Li5TlO4 (space group P42/nmc)
functional: r²SCAN
splitting of the top two valence bands: 0.00 eV

Gd2Mo4O15 (space group P-1)
functional: r²SCAN
ratio of bulk modulus to shear modulus: 1.92
vl: 4.67 km s⁻¹
transverse wave speed cT: 2.59 km s⁻¹
Debye-averaged speed of sound: 2.89 km s⁻¹
TD: 347 K
κph,min: 0.89 W/mK

Na3NdY2S6 (space group C2/m)
functional: r²SCAN
E_form: -2.1 eV atom⁻¹

RbHgCl3 (space group C2/m)
functional: HSE
calculated direct gap Eg^dir: 4.05 eV
bandgap calculated with spin–orbit coupling (SOC): 4.03 eV
calculated direct gap Eg,dir with spin-orbit coupling included: 4.03 eV

Fr5CuBi2 (space group R-3m)
functional: r2SCAN+rVV10
E_form: -0.4 eV atom⁻¹

Ni7Cu (space group Fm-3m)
functional: r2SCAN + spin-orbit coupling
spin-only saturation magnetization μ₀M_s: 0.63 T

Mg2SBr2 (space group R-3m)
functional: r2SCAN+rVV10
mean Bader charge on magnesium atoms: 1.71 e
mean Bader charge on sulfur atoms: -1.72 e
mean Bader charge on bromine atoms: -0.85 e

NbHTeS (space group R3m)
functional: r2SCAN+rVV10
E_form: -0.8 eV atom⁻¹